Simulation summary

## H-exposed Si(001) with incorporated In at Δμ_H = −0.4 eV
VASP (PBE) results
surface energy: 0.667 J/m²
clearing potential: -0.947 eV
mean surface stress: 0.485 N/m
distance to a phase boundary: 0.28 eV
segregation energy: -0.852 eV